rev-vdW-DF2 gives a single H-for-Ni substitution in the top atomic plane of a ferromagnetic Ni(100) slab (H sits at the side of the vacancy, whose formation is included) (remark: this method missed its lab check on pure metals) a substitution energy (H taken from gaseous ½ H2, Ni returned to ferromagnetic solid Ni) of 0.13 eV and a segregation energy (from the like site 5.2 Å deep, negative if this site is favored) of -1.21 eV.
r2SCAN+rVV10 on rescaled rev-vdW-DF2 geometries gives a single Ag-for-Ti substitution 1.3 Å deep in the Si-terminated C49-TiSi₂(021) slab (axes a < c < b, Ag relaxes off the site) (remark: the same calculation in rev-vdW-DF2 missed its lab check on pure metals; the real surface would probably be partly covered by its own adatoms) a substitution energy (Ag taken from solid Ag, Ti returned to solid Ti) of 2.79 eV and a segregation energy (from the like site 4.5 Å deep, negative if this site is favored) of -1.69 eV.
r2SCAN+rVV10 on rescaled rev-vdW-DF2 geometries predicts that Ir in place of one Ni atom 0.7 Å below the Si-terminated NiSi2(111) surface (remark: the same calculation in rev-vdW-DF2 missed its lab check on pure metals) has a substitution energy (Ir taken from solid Ir, Ni returned to ferromagnetic solid Ni) of -0.52 eV and a segregation energy (from the like site 3.8 Å deep, negative if this site is favored) of 0.18 eV.
r2SCAN+rVV10 on rescaled rev-vdW-DF2 geometries predicts that substitutional H on one Sc site 2.6 Å below the Sc-terminated ScSi(010) surface (axes c < a < b, H sits at the side of the vacancy, whose formation is included) (remark: the same calculation in rev-vdW-DF2 missed its lab check on pure metals; run without spin, though it may be magnetic) has a substitution energy (H taken from gaseous ½ H2, Sc returned to solid Sc) of 3.07 eV and a segregation energy (from the like site 4.8 Å deep, negative if this site is favored) of -0.14 eV.
r2SCAN+rVV10 on rescaled rev-vdW-DF2 geometries predicts that the Co_Ru defect 0.7 Å below the Ru(10-10) surface (remark: the same calculation in rev-vdW-DF2 missed its lab check on pure metals; its moment differs between functionals, so its structure may too) has a substitution energy (Co taken from ferromagnetic solid Co, Ru returned to solid Ru) of 0.03 eV.
r2SCAN+rVV10 on rescaled rev-vdW-DF2 geometries predicts that H in place of one Si atom 5.1 Å below the Si/Ti-terminated Ti5Si3(0001) surface (H sits at the side of the vacancy, whose formation is included) (remark: the same calculation in rev-vdW-DF2 missed its lab check on pure metals; the slab may have a lower magnetic state) has a substitution energy (H taken from gaseous ½ H2, Si returned to solid Si) of 3.12 eV.
r2SCAN+rVV10 on rescaled rev-vdW-DF2 geometries gives Al/Co-terminated CoAl(110) with one Al atom 4.1 Å below the surface replaced by Nb (remark: the same calculation in rev-vdW-DF2 missed its lab check on pure metals; the slab may have a lower magnetic state) a substitution energy (Nb taken from solid Nb, Al returned to solid Al) of 1.16 eV.